Task: estimate the HSE06 hybrid DFT result for MnRu4Sn3 (space group I4/mmm).
Answer: net magnetic moment μ 0.00 μB/atom

Q: What does MS-B86bl give for Ru₃V₂Y (space group P4/mmm)?
A: The electronic density of states near the Fermi level (within about 0.2 eV) is 0.798 states/eV per atom.

Task: estimate the evGW@r²SCAN result for HgAgKS₂ (space group C2/m) ((010) plane strained biaxially by +1.5%).
Answer: calculated direct gap Eg,dir 1.138 eV

Q: What does rev-vdW-DF2 give for Ga₆CoLa (space group P4/mmm)?
A: The electronic density of states near the Fermi level (within about 0.2 eV) is 0.420 states/eV per atom.

Q: What does HSE12s give for NiPd₄Co₃ (space group Pmm2) (-1% uniaxial deformation along [010])?
A: The calculated E_gap is 0.00 eV.

Q: What does r2SCAN meta-GGA give for Rb₂H₄AsPO₈ (space group C2)?
A: The average volume per atom is 13.7 Å³/atom.

Q: What does rMS-RPBEl give for CuAu₂SbS₄ (space group I4̄2m) (using the Ag₂CuSbS₄ cell parameters)?
A: The electronic density of states near the Fermi level (within about 0.2 eV) is 0.273 states/eV per atom.

Q: What does r2SCAN meta-GGA give for CrMn3 (space group Pm-3m)?
A: The electronic density of states near the Fermi level (within about 0.2 eV) is 1.177 states/eV per atom, the avg. Fermi velocity vF is 4.106 10⁵ m/s, the G_VRH is 101.0 GPa, the modulus of elasticity (Hill average) is 272.1 GPa, the c11 is 363.1 GPa and the c12 is 265.2 GPa.

Q: What does r2SCAN meta-GGA give for Mg5Ag6Pb (space group Immm)?
A: The θD from elastic constants is 230.0 K.

Task: estimate the DFT (PBEsol) result for BiLa₃Se₂ (space group P3̄m1).
Answer: electronic density of states near the Fermi level (within about 0.2 eV) 0.483 states/eV per atom

Q: What does SevenNet-l3i5 (machine-learned potential) give for InIr₄Ca₂Si₃ (space group P4̄m2)?
A: The G_VRH is 28.38 GPa, the modulus of elasticity (Hill average) is 79.82 GPa, the c11 is 183.8 GPa, the c12 is 123.3 GPa, the c13 is 120.2 GPa and the c33 is 182.8 GPa.

Q: What does r2SCAN meta-GGA give for GaZn₂AlNi₃ (space group C2/m) ((010) plane strained biaxially by -1.6%)?
A: The average volume per atom is 12.7 Å³/atom.

Q: What does DFT (PBEsol) give for TiPd2 (space group I4/mmm) (at 5 GPa)?
A: The electronic density of states near the Fermi level (within about 0.2 eV) is 0.681 states/eV per atom and the avg. Fermi velocity vF is 3.349 10⁵ m/s.

Task: estimate the HSE06 hybrid DFT result for CrRbSe₂O₈ (space group P3̄) (using the RbCrS₂O₈ cell parameters).
Answer: maximum atom-resolved spin moment 2.849 μB

Q: What does MACE-MPA-0 (machine-learned potential) give for AlLiRb₂H₆ (space group Fm3̄m)?
A: The G_VRH is 11.57 GPa, the modulus of elasticity (Hill average) is 30.87 GPa, the VRH Poisson's ratio is 0.334, the longitudinal acoustic velocity (polycrystalline average) is 4.205 km s⁻¹, the transverse wave speed cT in a polycrystalline solid is 2.101 km s⁻¹ and the θD from elastic constants is 295.8 K.

Measurements on Sn (Fd-3m) find a = 6.491 Å (α, diamond, 298 K) and a density of 5.765 g/cm³ (diamond, 293 K).
Task: estimate the r2SCAN meta-GGA result for α-Sn (space group Fd-3m).
Answer: a 6.568 Å, theoretical density 5.565 g/cc, average nearest-neighbor distance ⟨dNN⟩ 2.844 Å, shortest bond length from Sn to its first coordination sphere 2.844 Å and maximum distance from Sn to its first-shell neighbors 2.844 Å

Q: What does WC give for Ag₃Li (space group Pm3̄m)?
A: The average volume per atom is 16.1 Å³/atom.

Task: estimate the HSE06 hybrid DFT result for Cs₂H₂SSe (space group P1̄).
Answer: CBM effective mass 0.38 m_0

Task: estimate the rev-vdW-DF2 result for stibnite-type Bi₂S₃.
Answer: hole effective mass (harmonic mean over directions) 1.643 m_0

Q: What does r2SCAN meta-GGA give for In₅Ga₂As₂Sb₅ (space group R3m) (at 1.5 GPa)?
A: The volume change is -2.817 %.

Q: What does r²SCAN+rVV10 give for InSc3STe5 (space group Cm)?
A: The formation energy is -1.26 eV atom⁻¹.

Task: estimate the HSE06 hybrid DFT result for Ag₂Co₅Ir (space group Amm2) (-1% uniaxial deformation along [001]).
Answer: calculated E_gap 0.00 eV

Q: What does PET-OMAD-S (machine-learned potential) give for V6W (space group R-3)?
A: The G_VRH is 26.83 GPa, the modulus of elasticity (Hill average) is 76.69 GPa, the c11 is 207.1 GPa, the c12 is 162.0 GPa, the c13 is 167.8 GPa and the c33 is 218.8 GPa.

Experiment gives In2O3 (cubic, Ia-3) at ambient pressure a band gap of 2.8 eV (direct).
Q: What does PBEsol+D3(BJ) give for In₂O₃ (space group C2/m) (at 10 GPa)?
A: The calculated direct gap Eg,dir is 0.946 eV.

Task: estimate the r2SCAN meta-GGA result for HgZn4S5 (space group I-4).
Answer: formation energy -0.82 eV atom⁻¹

Task: estimate the DFT (PBEsol) result for Fe₂O (space group P3̄m1).
Answer: calculated E_gap 0.00 eV

Task: estimate the HSE06 hybrid DFT result for PbRb₂Te₂ (space group Ibam) ((001) plane strained biaxially by -0.75%).
Answer: maximum distance from Te to its first-shell neighbors 3.145 Å and out-of-plane strain normal to (001) 0.611 %

Task: estimate the PET-OMat-S (machine-learned potential) result for Zn₆CdSe₇ (space group R3m) (remark: without LO-TO splitting).
Answer: maximum zone-center phonon frequency (no LO-TO splitting) 228 cm^-1

Task: estimate the MACE-MPA-0 (machine-learned potential) result for SnLa₄SbTe₂ (space group P2/m) (remark: without LO-TO splitting).
Answer: maximum zone-center phonon frequency (no LO-TO splitting) 128 cm^-1

In experiments on AlFe3 (Fm-3m), the saturation moment per atom is 1.3 μB.
Q: What does DFT (PBEsol) give for L12 AlFe₃?
A: The net magnetic moment μ is 1.69 μB/atom.

Task: estimate the DD-r²SCANH result for C₇H₅Br₂NO₂ (space group P1̄).
Answer: calculated direct gap Eg,dir 5.102 eV

Q: What does r2SCAN meta-GGA give for Cd₂LaSrSi₂ (space group Pmma)?
A: The electronic density of states near the Fermi level (within about 0.4 eV) is 0.499 states/eV per atom.